r²SCAN+U run on Li7Fe5O12 (space group #5) finished: total magnetic moment per atom = 0.00 μ_B/atom
DFT (r2SCAN) run on Rh3PdPt12 (space group P4/mmm) finished: enthalpy of formation = -0.02 eV atom⁻¹
DFT (r2SCAN) run on Ti4RuIr3 (space group Fmmm) finished: interband contribution to ε_2 at 0.5 eV = 14, interband contribution to ε_2 at 0.75 eV = 15, interband contribution to ε_2 at 1 eV = 18, interband contribution to ε_2 at 1.25 eV = 22, interband contribution to ε_2 at 1.5 eV = 20, interband contribution to ε_2 at 2 eV = 24
r²SCAN shifted to the HSE06 gap run on Rb2KNaO2 (space group Ibam) finished: refractive index n along [100] at λ = 589 nm = 1.81, real part of the refractive index for E ∥ b at 589 nm = 1.79, c-axis refractive index at 589 nm = 1.77
DFT (r2SCAN) run on Na3AgH4 (space group Pmn21) finished: atomic volume = 14.9 Å³/atom
r²SCAN+rVV10 run on PtSe2Br6 (space group #2) finished: ΔE_hull = 60 meV atom⁻¹, E_coh = 2.49 eV atom⁻¹, mass per unit volume = 5.11 g/cc, formation energy with SOC = -0.208 eV atom⁻¹
hybrid DFT (HSE06) run on LiTbS2 (space group #166) (remark: 4f levels left out) finished: computed bandgap = 2.80 eV
DFT (r2SCAN) run on ordered Hf0.5Zr0.5Nb (space group #35) finished: enthalpy of formation = 0.10 eV atom⁻¹
r²SCAN+rVV10 run on PdSnTe3 (space group #11) finished: CIELAB lightness L* = 80, CIELAB red-green coordinate a* = 0.00, colour coordinate b* = 6, C* (CIELAB color) = 6
DFT (r2SCAN) run on ordered Ba1.5Sr0.5Mg (space group #123) finished: atomic volume = 48.7 Å³/atom
r²SCAN shifted to the HSE06 gap run on monoclinic GeO2 (space group #14) finished: threshold energy for direct absorption of 1 per micrometer = 4.18 eV, computed absorption threshold measured from the band-gap energy = 0.11 eV, threshold energy for direct absorption of 10 per micrometer = 6.09 eV, direct absorption coefficient at 589 nm = 0.00 per μm, ideal solar conversion efficiency of a 0.5 micron thick PV cell without phonon-assisted absorption = 0.0 %
hybrid DFT (HSE06) run on Ba2MnScTe5 (space group #36) finished: computed band gap in one spin channel = 1.78 eV
DFT (r2SCAN) run on CaCu5-type YNi5 finished: ρλ along the worst axis = 12.1 ×10⁻¹⁶ Ω m², spin polarization P of the electric current = 8 %
DFT (r2SCAN) run on Y2ScP2 (space group #127) finished: orbital-resolved DOS at E_F for Y 4d (eV⁻¹ per Y atom) = 0.92, orbital-resolved DOS at E_F for Sc 3d (eV⁻¹ per Sc atom) = 1.62, orbital-resolved DOS at E_F for P 3p (eV⁻¹ per P atom) = 0.059
DFT (r2SCAN) run on NiPd4Pt3 (space group I4/mmm) finished: mass per unit volume = 15.2 g/cc
hybrid DFT (HSE06) run on K3Sm2ErSe6 (space group #12) (remark: 4f levels left out) finished: computed bandgap = 2.67 eV